Compound  Symmetry  Method  Bulk modulus [GPa]  measured
CuHg2Te3  Imm2, no. 44  r2SCAN+rVV10  50  -
black dioptase (CuSiO3)  R-3  r²SCAN  89  -
α-aluminum arsenate  -  r²SCAN  34  bulk modulus 36 GPa (trigonal)
TaCuGe2  P4/nmm  r2SCAN+rVV10  165  -
Al5Se8  F-43m  r²SCAN  58  -
Cs5P2I  I4/mcm  r2SCAN+rVV10  13  -
Hf2V2C3  C2/m, no. 12  r²SCAN  215  -
CuAl2-type Ta2Ni  -  r²SCAN  232  -
CsCu2VSe4  Ama2, no. 40  r²SCAN  22  -
CaCr4C4  I4/m  r²SCAN  188  -
FeCo14Ge  P4/mmm, no. 123  r²SCAN  196  -
HfCrB4  Pbam, no. 55  r²SCAN  258  -
CsZnAlF6  Pnma  r²SCAN  51  -
Nb3B4  Immm, no. 71  r2SCAN+rVV10  287  -
NiSbO4  I4_1md, no. 109  r²SCAN  196  -
NaTmW2O8  P2/c, no. 13  r²SCAN  102  -
CaLaFeSbO6  P1, no. 1  r2SCAN+U  147  -
Ag2Cd3  C2/m, no. 12  r²SCAN  80  -
Chevrel-phase Mo3Te4  -  r2SCAN+rVV10  43  -
Mg2CdZnO4  I-42m, no. 121  r²SCAN  125  -
Sn4Se4Br  I4/m, no. 87  r2SCAN+rVV10  35  -
Ti3NiN  Cmcm, no. 63  r²SCAN  192  -
LaLuO2  R-3m, no. 166  r²SCAN  130  -
SbSiTe3  R-3, no. 148  r2SCAN+rVV10  25  -
murdochite-type Ni6MnO8  -  PBEsol  188  -
Ni15Cu4Ga  P4/mmm  r²SCAN  205  -
LuSc2N3  P-3m1  r²SCAN  203  -
Ag8RuSb7S8  P1, no. 1  r2SCAN+rVV10  36  -
PdZn4  I4/m  r²SCAN  123  -
Cu4SnP10  R3m, no. 160  r²SCAN  66  -
Ca3GaAs3  Pnma  r²SCAN  50  -
Ca2PdGe3  P6/mmm  r²SCAN  66  -